Task: estimate the HSE result for Ca2PbO4 [Pbam].
Answer: calculated minimum direct energy gap 3.13 eV, ρ 6.06 g/cm^3 and signed distance to the hull of all other phases (positive above) -34 meV atom⁻¹

Q: What does r2SCAN+rVV10 give for the (1 1 0) facet of BiAl2S4 [P4/nnc]?
A: The γ_surf is 0.5 J/m2.

Task: estimate the r2SCAN+rVV10 result for TlIn26P27 [F-43m].
Answer: ρ 4.85 g/cm^3, signed distance to the hull of all other phases (positive above) 8 meV atom⁻¹ and cohesive energy (E_coh) 3.42 eV/atom

Q: What does r²SCAN give for the (211) surface of Ti2Ga5 [P4/mbm]?
A: The γ_surf is 1.5 J/m2.